Relaxed structures from a DFT study of these cases:
- Al on Si's site with added H near the interface of SiO2 on the polar faces of 4H-SiC
- Al on Si's site near the interface of SiO2 on the polar faces of 4H-SiC

They can include metastable forms and reference structures, such as a clean host or a free molecule. Learned potentials proposed many of the starting structures, and made any amorphous part.

A periodic cell (AlC91H9O63Si119, charge +1, net moment 1 μB), relaxed in r2SCAN:
283
Lattice="11.0972 0 0 -0.4268 11.089 0 -0.8096 0.6209 25.9901" pbc="T T T"
C 4.054 4.625 0.497
C 4.928 1.624 0.639
C 3.168 7.615 0.621
C 7.957 1.032 0.726
C 0.964 5.288 0.716
C 6.155 6.851 0.693
C 8.271 9.018 0.691
C 2.314 10.55 0.749
C 10.846 0.101 0.755
C 1.88 2.373 0.751
C 10.007 3.04 0.778
C 7.027 3.878 0.771
C 9.181 6.053 0.802
C 0.179 8.278 0.795
C 5.301 9.804 0.774
Si 3.621 2.89 1.224
Si 2.75 5.846 1.164
Si 6.588 2.164 1.341
Si 5.731 5.12 1.286
Si 7.846 7.316 1.344
Si 4.873 8.075 1.325
Si 1.893 8.81 1.333
Si 7.028 10.312 1.263
Si 1.453 0.651 1.368
Si 0.596 3.567 1.377
Si 8.73 4.305 1.385
Si -0.231 6.58 1.431
Si 9.976 9.491 1.367
Si 4.029 11.033 1.351
Si 9.628 1.354 1.488
C 2.745 5.83 3.124
C 6.591 2.139 3.231
C 3.615 2.887 3.157
C 5.725 5.099 3.19
C 7.873 7.305 3.229
C 4.876 8.058 3.213
C 1.901 8.792 3.224
C 7.031 10.3 3.189
C 4.033 11.023 3.233
C 1.463 0.657 3.251
C 9.597 1.377 3.326
C 0.612 3.597 3.257
C 8.73 4.344 3.26
C -0.227 6.558 3.283
C 9.994 9.509 3.252
Si 3.18 1.166 3.845
Si 5.305 3.376 3.838
Si 2.333 4.112 3.817
Si 4.445 6.327 3.821
Si 1.49 7.061 3.848
Si 6.588 8.559 3.834
Si 6.166 0.42 3.858
Si 0.204 1.884 3.915
Si 8.293 2.622 3.89
Si 10.438 4.831 3.891
Si 7.432 5.582 3.855
Si 9.575 7.793 3.885
Si 3.602 9.296 3.857
Si 0.614 10.015 3.869
Si 8.722 10.742 3.895
C 3.182 1.158 5.747
C 5.31 3.368 5.741
C 2.332 4.108 5.734
C 4.452 6.325 5.73
C 1.483 7.058 5.746
C 6.59 8.549 5.738
C 6.168 0.41 5.755
C 0.196 1.884 5.792
C 8.293 2.621 5.776
C 10.435 4.835 5.775
C 7.439 5.581 5.752
C 9.579 7.793 5.768
C 3.604 9.29 5.752
C 0.618 10.016 5.762
C 8.722 10.748 5.78
Si 1.481 0.652 6.39
Si 9.579 1.389 6.396
Si 6.583 2.132 6.389
Si 3.609 2.876 6.377
Si 0.628 3.611 6.391
Si 8.723 4.348 6.387
Si 5.731 5.092 6.373
Si 2.756 5.827 6.375
Si -0.229 6.562 6.38
Si 7.867 7.309 6.376
Si 4.882 8.052 6.367
Si 1.902 8.784 6.381
Si 10.009 9.518 6.391
Si 7.013 10.266 6.392
Si 4.034 11.013 6.384
C 1.479 0.654 8.275
C 9.577 1.393 8.279
C 6.581 2.132 8.283
C 3.61 2.869 8.272
C 0.625 3.61 8.281
C 8.725 4.346 8.272
C 5.731 5.092 8.267
C 2.75 5.827 8.267
C -0.233 6.563 8.266
C 7.867 7.312 8.261
C 4.879 8.054 8.258
C 1.898 8.783 8.269
C 10.009 9.523 8.27
C 7.009 10.271 8.278
C 4.033 11.01 8.281
Si 7.871 0.905 8.917
Si 4.88 1.64 8.939
Si 1.911 2.379 8.91
Si 10.012 3.114 8.907
Si 7.015 3.855 8.898
Si 4.022 4.591 8.905
Si 1.047 5.333 8.909
Si 9.151 6.074 8.886
Si 6.155 6.825 8.895
Si 3.18 7.551 8.907
Si 0.191 8.284 8.899
Si 8.295 9.041 8.898
Si 5.306 9.772 8.923
Si 2.331 10.506 8.907
Si -0.659 11.249 8.895
C 7.875 0.914 10.813
C 1.917 2.38 10.805
C 10.016 3.11 10.816
C 7.017 3.855 10.794
C 4.015 4.592 10.799
C 1.042 5.327 10.81
C 9.144 6.067 10.772
C 6.148 6.833 10.778
C 3.175 7.553 10.8
C 0.183 8.274 10.788
C 8.293 9.053 10.776
C 5.303 9.774 10.822
C 2.326 10.505 10.792
C -0.656 11.251 10.775
C 4.88 1.64 10.869
Si 1.477 0.652 11.401
Si 9.594 1.372 11.43
Si 0.638 3.594 11.428
Si 8.725 4.346 11.386
Si 5.724 5.105 11.374
Si 2.748 5.837 11.441
Si -0.255 6.548 11.415
Si 7.859 7.331 11.39
Si 1.887 8.784 11.416
Si 10.006 9.526 11.392
Si 6.602 2.139 11.461
Si 3.6 2.888 11.495
Si 4.873 8.057 11.48
Si 7.008 10.275 11.46
Si 4.017 10.981 11.481
C 5.705 5.11 13.214
C 7.909 7.319 13.216
C 1.485 0.654 13.253
C 9.633 1.366 13.35
C 0.641 3.568 13.33
C 8.64 4.401 13.294
C 2.733 5.839 13.338
C -0.271 6.518 13.331
C 1.85 8.789 13.286
C 10.015 9.523 13.253
C 7.023 10.357 13.314
C 6.607 2.158 13.399
C 4.809 8.035 13.369
C 4.006 10.965 13.396
C 3.601 2.905 13.463
Si 10.442 4.764 13.843
Si 7.358 5.7 13.819
Si 8.368 2.598 13.873
Si 4.46 6.321 13.902
Si 1.426 7.079 13.913
Si 9.562 7.8 13.863
Si 0.602 10.029 13.887
Si 8.724 10.723 13.919
Si 6.148 0.403 13.972
Si 3.165 1.129 13.966
Si 0.242 1.841 13.975
Si 5.353 3.435 13.96
Si 2.275 4.176 14.033
Si 3.525 9.2 14.028
Al 6.586 8.567 14.081
C 9.178 3.921 14.895
H 7.325 5.756 15.293
H 1.279 7.148 15.36
O 4.696 6.154 15.528
O 9.542 7.933 15.487
O 0.664 10.204 15.528
O 6.031 0.439 15.582
O 2.951 1.018 15.593
O 0.432 1.652 15.629
O 5.58 3.665 15.574
O 1.948 4.481 15.635
O 3.301 8.93 15.646
O 8.785 10.519 15.551
H 8.615 4.458 15.651
O 7.018 8.586 15.779
Si 1.526 0.533 16.224
Si 8.517 9.02 16.184
Si 5.173 4.938 16.504
Si 6.216 0.77 17.142
H 10.4 1.777 17.079
Si 2.389 5.113 17.087
O 2.447 6.73 17.106
Si 3.077 8.235 17.117
O 7.457 1.798 17.277
O 3.865 4.516 17.357
O 6.239 5.323 17.645
O 4.886 1.504 17.722
O 8.893 9.008 17.738
O 4.547 8.19 17.772
O 1.217 11.496 17.821
O 10.018 1.553 17.939
O 6.072 10.445 17.88
O 2.077 9.092 18.06
O 1.494 4.553 18.311
Si 8.605 2.184 18.354
O 8.717 3.811 18.437
Si 5.6 9.075 18.612
O 8.981 6.503 18.667
Si 8.441 8.015 18.929
Si 1.48 10.318 18.939
O 6.826 8.096 18.989
Si 4.564 2.23 19.14
Si 5.88 5.064 19.247
O 2.998 2.598 19.294
O 5.484 3.509 19.412
Si 8.713 5.095 19.434
Si 1.879 3.695 19.651
H 4.831 5.957 19.733
O 0.074 10.022 19.666
O 8.157 1.507 19.758
O 4.878 9.536 19.974
O 7.243 5.253 20.098
O 2.528 10.666 20.144
O 0.529 2.983 20.199
O 4.998 1.154 20.258
O 9.061 8.575 20.302
O 9.804 4.859 20.597
Si 4.081 10.757 20.644
Si 10.09 9.704 20.823
O 2.418 4.668 20.862
Si 8.66 1.188 21.257
Si -0.522 3.606 21.278
O 9.238 11.001 21.285
O 9.517 2.486 21.733
O 1.048 6.722 21.749
O -0.237 9.055 22.098
O 7.345 0.944 22.195
Si 1.639 5.265 22.159
O 4.52 10.673 22.205
O 0.392 4.242 22.482
Si 0.187 7.654 22.754
Si 5.622 11.523 23.048
O 9.961 6.802 23.198
O 2.523 5.514 23.498
O 5.221 1.562 23.831
O 8.826 4.458 24.098
O 1.132 7.915 24.054
O 4.1 3.694 24.218
O 9.763 2.026 24.315
O 5.079 5.979 24.308
O 3.934 8.172 24.265
O 6.679 8.233 24.278
O 2.392 10.11 24.332
O 8.709 10.365 24.328
O 6.16 10.645 24.287
O -0.003 11.229 24.328
O 2.615 1.579 24.363
Si 9.587 5.874 24.456
Si 3.67 5.172 24.59
Si 4.071 2.197 24.739
Si 5.319 7.503 24.81
Si 2.439 8.553 24.757
Si 7.311 9.664 24.821
Si 1.498 11.311 24.892
Si 9.63 11.617 24.875
Si 8.793 3.115 25.036
O 7.441 2.131 25.323
O -0.1 5.665 25.284
O 8.552 6.759 25.355
H 0.988 3.007 25.646
H 6.249 4.486 25.666
H -0.65 8.849 25.69
H 4.463 10.435 25.671

A periodic cell (AlC91H9O63Si119, charge +2), relaxed in r2SCAN:
283
Lattice="11.0972 0 0 -0.4268 11.089 0 -0.8096 0.6209 25.9901" pbc="T T T"
C 4.053 4.625 0.493
C 4.927 1.624 0.635
C 3.168 7.615 0.616
C 10.847 0.101 0.749
C 7.959 1.032 0.717
C 1.88 2.374 0.747
C 0.96 5.285 0.704
C 6.157 6.85 0.689
C 8.273 9.018 0.687
C 2.314 10.552 0.744
C 10.006 3.038 0.772
C 7.025 3.877 0.766
C 9.185 6.049 0.789
C 0.182 8.279 0.79
C 5.301 9.805 0.769
Si 3.62 2.892 1.22
Si 2.751 5.851 1.16
Si 6.583 2.165 1.337
Si 5.728 5.122 1.282
Si 7.843 7.322 1.342
Si 4.872 8.076 1.321
Si 1.895 8.813 1.329
Si 7.025 10.313 1.258
Si 4.027 11.035 1.346
Si 1.453 0.652 1.364
Si 0.592 3.565 1.375
Si 8.728 4.302 1.381
Si -0.23 6.588 1.431
Si 9.974 9.494 1.364
Si 9.628 1.354 1.485
C 2.744 5.83 3.12
C 1.464 0.658 3.247
C 6.593 2.138 3.227
C 3.616 2.886 3.154
C 5.725 5.098 3.187
C 7.875 7.303 3.225
C 4.876 8.057 3.209
C 1.902 8.792 3.221
C 9.996 9.509 3.249
C 7.032 10.299 3.184
C 4.033 11.022 3.229
C 9.597 1.377 3.323
C 0.612 3.597 3.254
C 8.73 4.344 3.256
C -0.226 6.557 3.279
Si 3.18 1.167 3.843
Si 5.303 3.376 3.836
Si 2.332 4.113 3.815
Si 4.444 6.328 3.82
Si 1.492 7.064 3.847
Si 6.587 8.56 3.832
Si 6.165 0.42 3.857
Si 0.204 1.884 3.914
Si 8.292 2.622 3.889
Si 10.437 4.831 3.89
Si 7.431 5.582 3.853
Si 9.574 7.796 3.885
Si 3.602 9.297 3.856
Si 0.615 10.017 3.867
Si 8.722 10.743 3.894
C 3.183 1.157 5.745
C 5.311 3.367 5.739
C 2.333 4.107 5.731
C 7.44 5.581 5.75
C 4.452 6.325 5.727
C 1.484 7.058 5.744
C 6.591 8.549 5.734
C 6.169 0.409 5.753
C 0.197 1.884 5.79
C 8.294 2.621 5.774
C 10.435 4.834 5.773
C 9.58 7.793 5.766
C 3.605 9.289 5.75
C 0.619 10.015 5.76
C 8.723 10.747 5.777
Si 1.483 0.651 6.39
Si 9.581 1.388 6.396
Si 6.585 2.131 6.389
Si 3.61 2.874 6.376
Si 0.629 3.61 6.391
Si 8.724 4.347 6.387
Si 5.732 5.09 6.372
Si 2.757 5.825 6.375
Si -0.227 6.561 6.38
Si 7.868 7.308 6.375
Si 4.883 8.051 6.367
Si 1.904 8.783 6.381
Si 10.012 9.518 6.39
Si 7.015 10.265 6.392
Si 4.036 11.012 6.385
C 1.48 0.654 8.274
C 9.578 1.394 8.278
C 6.581 2.131 8.283
C 3.61 2.869 8.271
C 0.625 3.61 8.28
C 8.725 4.345 8.271
C 5.731 5.091 8.266
C 2.75 5.827 8.266
C -0.233 6.563 8.265
C 7.867 7.312 8.26
C 4.88 8.054 8.257
C 1.899 8.783 8.268
C 10.01 9.523 8.269
C 7.009 10.271 8.277
C 4.034 11.01 8.28
Si 7.873 0.904 8.919
Si 4.881 1.639 8.941
Si 1.912 2.378 8.911
Si 10.014 3.114 8.909
Si 7.017 3.853 8.9
Si 4.023 4.589 8.907
Si 1.048 5.332 8.911
Si 9.152 6.073 8.887
Si 6.156 6.823 8.895
Si 3.181 7.549 8.908
Si 0.193 8.283 8.9
Si 8.298 9.041 8.898
Si 5.307 9.771 8.924
Si 2.332 10.505 8.909
Si -0.656 11.249 8.896
C 7.876 0.915 10.813
C 1.917 2.381 10.805
C 10.015 3.111 10.817
C 7.016 3.855 10.794
C 4.013 4.592 10.799
C 1.041 5.327 10.811
C 9.145 6.067 10.773
C 6.148 6.832 10.777
C 3.175 7.553 10.8
C 0.183 8.274 10.789
C 8.294 9.054 10.775
C 5.304 9.774 10.822
C 2.327 10.505 10.792
C -0.655 11.252 10.775
C 4.88 1.64 10.87
Si 1.477 0.653 11.404
Si 9.594 1.374 11.434
Si 0.637 3.595 11.433
Si 8.723 4.347 11.392
Si 5.722 5.104 11.377
Si 2.746 5.838 11.446
Si -0.256 6.55 11.42
Si 7.857 7.334 11.391
Si 1.887 8.787 11.42
Si 10.006 9.529 11.396
Si 6.6 2.139 11.466
Si 3.599 2.889 11.501
Si 4.872 8.059 11.482
Si 7.006 10.275 11.462
Si 4.016 10.982 11.485
C 5.705 5.108 13.216
C 7.911 7.318 13.215
C 1.487 0.654 13.254
C 0.64 3.568 13.332
C 8.639 4.403 13.296
C 2.732 5.838 13.34
C -0.272 6.518 13.333
C 1.852 8.787 13.287
C 10.018 9.524 13.254
C 7.027 10.356 13.314
C 9.634 1.367 13.352
C 6.608 2.155 13.402
C 4.811 8.032 13.369
C 4.007 10.963 13.397
C 3.601 2.905 13.466
Si 10.442 4.764 13.849
Si 7.354 5.7 13.827
Si 8.369 2.598 13.88
Si 4.458 6.319 13.909
Si 1.425 7.081 13.921
Si 9.564 7.805 13.87
Si 0.605 10.032 13.893
Si 8.727 10.725 13.926
Si 6.145 0.401 13.981
Si 3.165 1.13 13.972
Si 0.244 1.841 13.98
Si 5.351 3.433 13.968
Si 2.272 4.176 14.04
Si 3.525 9.201 14.037
Al 6.582 8.569 14.093
C 9.176 3.922 14.899
H 7.326 5.762 15.299
H 1.276 7.15 15.366
O 4.699 6.154 15.53
O 9.542 7.935 15.491
O 0.664 10.206 15.531
O 6.03 0.433 15.587
O 2.953 1.017 15.596
O 0.435 1.654 15.631
O 5.583 3.667 15.576
O 1.941 4.484 15.636
O 3.3 8.926 15.649
O 8.785 10.52 15.554
H 8.614 4.458 15.657
O 7.021 8.586 15.782
Si 1.526 0.534 16.232
Si 8.518 9.022 16.194
Si 5.171 4.937 16.512
H 10.409 1.794 17.095
Si 2.384 5.113 17.093
O 2.446 6.73 17.106
Si 3.077 8.234 17.125
Si 6.219 0.766 17.15
O 7.46 1.795 17.271
O 3.859 4.511 17.354
O 6.236 5.325 17.65
O 4.888 1.499 17.727
O 8.892 9.009 17.746
O 4.549 8.189 17.772
O 1.217 11.498 17.826
O 10.018 1.554 17.945
O 6.078 10.44 17.881
O 2.077 9.095 18.061
O 1.49 4.551 18.315
Si 8.604 2.185 18.355
O 8.714 3.812 18.433
Si 5.601 9.072 18.617
O 8.98 6.503 18.667
Si 8.439 8.013 18.937
Si 1.478 10.318 18.944
O 6.824 8.093 18.994
Si 4.564 2.229 19.144
O 2.998 2.597 19.293
Si 5.881 5.064 19.255
O 5.485 3.507 19.411
Si 8.713 5.095 19.433
Si 1.878 3.69 19.653
H 4.83 5.955 19.74
O 0.07 10.021 19.663
O 8.15 1.508 19.757
O 4.875 9.536 19.975
O 7.245 5.252 20.102
O 0.531 2.978 20.204
O 2.523 10.665 20.15
O 4.996 1.154 20.264
O 9.06 8.572 20.309
O 9.807 4.858 20.593
Si 4.077 10.756 20.645
Si 10.087 9.706 20.822
O 2.418 4.665 20.864
Si 8.658 1.189 21.254
Si -0.524 3.605 21.276
O 9.235 11.003 21.285
O 9.512 2.488 21.734
O 1.049 6.725 21.746
O -0.236 9.062 22.099
O 7.345 0.943 22.198
Si 1.635 5.265 22.155
O 4.516 10.669 22.207
O 0.387 4.246 22.484
Si 0.188 7.66 22.745
Si 5.621 11.52 23.043
O 9.959 6.807 23.192
O 2.518 5.515 23.499
O 5.224 1.557 23.836
O 8.821 4.459 24.096
O 1.129 7.917 24.053
O 4.104 3.695 24.217
O 9.761 2.024 24.312
O 5.08 5.977 24.307
O 3.936 8.173 24.262
O 6.687 8.226 24.279
O 2.397 10.112 24.329
O 8.711 10.361 24.326
O 6.158 10.64 24.285
O -0.002 11.226 24.324
O 2.613 1.583 24.361
Si 9.585 5.874 24.44
Si 3.67 5.172 24.581
Si 4.071 2.196 24.73
Si 2.439 8.554 24.746
Si 5.32 7.502 24.802
Si 7.312 9.663 24.812
Si 1.499 11.312 24.883
Si 9.63 11.614 24.866
Si 8.792 3.113 25.027
O 7.439 2.127 25.322
O -0.106 5.678 25.284
O 8.559 6.761 25.355
H 0.988 3.008 25.641
H 6.247 4.483 25.661
H -0.647 8.848 25.685
H 4.464 10.434 25.666

A periodic cell (AlC91H9O63Si119, charge +1, net moment 1 μB), relaxed in r2SCAN:
283
Lattice="11.0972 0 0 -0.4268 11.089 0 -0.8096 0.6209 25.9901" pbc="T T T"
C 4.065 4.635 0.501
C 4.935 1.634 0.64
C 3.177 7.625 0.625
C 7.965 1.04 0.726
C 1.889 2.381 0.75
C 0.974 5.299 0.717
C 6.163 6.862 0.695
C 8.281 9.026 0.694
C 2.322 10.559 0.748
C 10.854 0.11 0.754
C 10.016 3.049 0.776
C 7.035 3.887 0.77
C 9.188 6.064 0.804
C 0.188 8.288 0.795
C 5.307 9.815 0.774
Si 3.628 2.898 1.225
Si 2.758 5.854 1.163
Si 6.597 2.173 1.339
Si 5.741 5.129 1.288
Si 7.856 7.323 1.345
Si 4.882 8.085 1.327
Si 1.9 8.818 1.335
Si 7.036 10.321 1.261
Si 1.462 0.66 1.369
Si 0.607 3.577 1.374
Si 8.739 4.314 1.382
Si -0.222 6.587 1.428
Si 9.986 9.499 1.369
Si 4.036 11.042 1.352
Si 9.636 1.363 1.486
C 2.752 5.84 3.12
C 6.596 2.147 3.228
C 3.621 2.895 3.156
C 5.73 5.108 3.189
C 7.879 7.316 3.228
C 4.881 8.069 3.212
C 1.907 8.803 3.225
C 7.036 10.308 3.184
C 4.037 11.033 3.234
C 1.47 0.665 3.252
C 9.604 1.385 3.323
C 0.62 3.606 3.254
C 8.737 4.353 3.256
C -0.22 6.569 3.281
C 10.002 9.518 3.252
Si 3.185 1.176 3.849
Si 5.31 3.384 3.835
Si 2.341 4.123 3.814
Si 7.439 5.591 3.849
Si 4.449 6.339 3.817
Si 1.499 7.071 3.845
Si 6.593 8.569 3.831
Si 6.171 0.426 3.854
Si 0.211 1.893 3.913
Si 8.299 2.629 3.883
Si 10.446 4.841 3.884
Si 9.583 7.803 3.883
Si 3.608 9.305 3.859
Si 0.62 10.025 3.874
Si 8.727 10.748 3.892
C 6.17 0.411 5.749
C 5.313 3.376 5.738
C 2.344 4.12 5.728
C 7.443 5.591 5.742
C 4.454 6.339 5.723
C 1.494 7.069 5.742
C 6.591 8.561 5.732
C 3.184 1.167 5.755
C 0.201 1.893 5.79
C 8.297 2.627 5.765
C 10.444 4.845 5.765
C 9.585 7.803 5.767
C 3.608 9.299 5.755
C 0.621 10.026 5.77
C 8.724 10.75 5.775
Si 1.482 0.663 6.401
Si 9.58 1.391 6.383
Si 6.586 2.132 6.374
Si 3.613 2.887 6.382
Si 0.64 3.623 6.378
Si 8.728 4.356 6.369
Si 5.73 5.106 6.358
Si 2.763 5.838 6.377
Si -0.215 6.574 6.369
Si 7.866 7.323 6.362
Si 4.885 8.062 6.37
Si 1.907 8.794 6.386
Si 10.011 9.527 6.398
Si 7.016 10.272 6.395
Si 4.037 11.02 6.388
C 8.73 4.353 8.248
C 5.725 5.109 8.243
C -0.213 6.578 8.246
C 7.861 7.329 8.24
C 1.477 0.666 8.293
C 9.576 1.387 8.258
C 6.579 2.123 8.258
C 3.612 2.881 8.284
C 0.644 3.624 8.26
C 2.757 5.837 8.275
C 4.884 8.061 8.266
C 1.903 8.795 8.277
C 10.007 9.532 8.285
C 7.013 10.276 8.288
C 4.033 11.017 8.287
Si 6.991 3.853 8.838
Si 9.163 6.11 8.83
Si 7.874 0.914 8.919
Si 4.882 1.647 8.941
Si 1.91 2.395 8.928
Si 10.039 3.101 8.854
Si 4.032 4.603 8.918
Si 1.053 5.341 8.913
Si 6.163 6.828 8.896
Si 3.183 7.56 8.915
Si 0.196 8.296 8.905
Si 8.294 9.041 8.915
Si 5.308 9.78 8.929
Si 2.331 10.518 8.919
Si -0.664 11.26 8.915
C 10.054 3.086 10.719
C 6.981 3.846 10.689
C 9.162 6.112 10.677
C 7.876 0.923 10.825
C 1.905 2.403 10.836
C 4.033 4.605 10.826
C 1.049 5.336 10.824
C 6.161 6.828 10.792
C 3.177 7.561 10.812
C 0.185 8.29 10.796
C 8.288 9.04 10.813
C 5.305 9.781 10.832
C 2.323 10.52 10.809
C -0.672 11.268 10.808
C 4.877 1.648 10.87
Si 8.724 4.353 11.107
Si 1.468 0.67 11.423
Si 5.764 5.093 11.394
Si -0.261 6.555 11.411
Si 7.877 7.291 11.418
Si 1.886 8.796 11.428
Si 10.003 9.537 11.413
Si 9.581 1.421 11.469
Si 6.602 2.163 11.459
Si 3.597 2.898 11.51
Si 0.603 3.618 11.471
Si 2.758 5.841 11.463
Si 4.878 8.056 11.474
Si 7.013 10.285 11.468
Si 4.019 10.996 11.489
C 8.756 4.302 12.831
C 1.474 0.669 13.281
C 5.815 5.074 13.27
C -0.271 6.519 13.315
C 7.949 7.205 13.298
C 1.854 8.793 13.303
C 10.005 9.547 13.286
C 7.029 10.343 13.338
C 6.614 2.184 13.391
C 0.569 3.615 13.424
C 2.776 5.838 13.372
C 4.824 8.028 13.371
C 4.018 10.978 13.407
C 9.593 1.444 13.451
C 3.58 2.913 13.475
Si 7.644 5.417 13.8
Si 8.355 2.862 13.899
Si 10.198 4.78 13.867
Si 4.543 6.3 13.915
Si 1.424 7.064 13.914
Si 9.596 7.795 13.859
Si 0.604 10.041 13.904
Si 8.714 10.774 13.935
Si 6.17 0.438 13.974
Si 3.162 1.138 13.977
Si 0.227 1.869 14.012
Si 5.344 3.415 13.968
Al 6.622 8.517 13.957
Si 3.538 9.209 14.02
Si 2.244 4.187 14.061
C 8.716 4.393 15.156
H 1.269 7.143 15.362
O 9.562 7.932 15.508
O 6.069 0.442 15.598
O 2.958 1.01 15.61
O 5.516 3.631 15.601
O 4.856 6.196 15.555
O 3.332 8.959 15.65
O 0.649 10.209 15.555
O 8.714 10.497 15.583
O 0.436 1.662 15.674
O 1.998 4.493 15.678
O 7.027 8.534 15.826
Si 1.531 0.54 16.243
H 8.693 4.437 16.242
Si 8.638 9.03 16.236
H 6.511 7.939 16.397
Si 5.202 4.921 16.522
H 10.415 1.796 17.107
Si 2.415 5.15 17.11
O 2.5 6.769 17.107
Si 3.119 8.271 17.115
Si 6.226 0.801 17.151
O 7.451 1.84 17.318
O 3.897 4.581 17.409
O 4.882 1.5 17.739
O 6.289 5.318 17.651
O 4.626 8.236 17.729
O 8.911 8.995 17.791
O 1.223 11.495 17.844
O 6.104 10.475 17.907
O 10.013 1.546 17.951
O 2.155 9.12 18.1
O 1.516 4.614 18.341
Si 8.613 2.184 18.393
O 8.74 3.806 18.534
O 8.975 6.515 18.729
Si 5.601 9.133 18.661
Si 8.447 8.021 19.005
O 6.83 8.133 18.997
Si 1.494 10.328 18.964
Si 4.559 2.243 19.149
O 2.997 2.624 19.29
Si 5.891 5.066 19.253
O 5.495 3.513 19.414
Si 8.715 5.102 19.506
Si 1.889 3.73 19.666
H 4.84 5.972 19.709
O 0.08 9.992 19.665
O 8.168 1.472 19.779
O 4.838 9.557 19.994
O 7.232 5.271 20.136
O 0.528 3.03 20.199
O 2.506 10.695 20.195
O 4.984 1.176 20.279
O 9.049 8.607 20.363
O 9.805 4.902 20.67
Si 4.06 10.79 20.686
O 2.445 4.677 20.887
Si -0.979 9.719 20.858
Si 8.682 1.193 21.283
Si -0.508 3.63 21.308
O 9.287 11.027 21.317
O 9.523 2.508 21.733
O 1.057 6.724 21.757
O -0.202 9.062 22.115
O 7.365 0.944 22.213
Si 1.661 5.275 22.182
O 4.532 10.691 22.229
O 0.423 4.242 22.507
Si 0.203 7.654 22.772
Si 5.639 11.54 23.074
O 9.968 6.812 23.202
O 2.542 5.541 23.512
O 5.238 1.588 23.837
O 8.838 4.464 24.093
O 1.146 7.91 24.068
O 4.095 3.704 24.215
O 9.77 2.033 24.31
O 5.093 5.987 24.312
O 3.944 8.18 24.266
O 6.686 8.247 24.273
O 2.394 10.112 24.327
O 8.717 10.374 24.326
O 6.17 10.658 24.307
O 0.006 11.24 24.325
O 2.63 1.579 24.356
Si 9.593 5.882 24.462
Si 3.685 5.184 24.604
Si 4.078 2.209 24.744
Si 5.33 7.513 24.815
Si 2.451 8.56 24.766
Si 7.324 9.671 24.829
Si 1.506 11.317 24.893
Si 9.639 11.626 24.878
Si 8.803 3.124 25.036
O 7.452 2.14 25.32
O -0.093 5.669 25.282
O 8.552 6.767 25.351
H 0.997 3.013 25.644
H 6.257 4.496 25.665
H -0.642 8.861 25.689
H 4.465 10.444 25.672
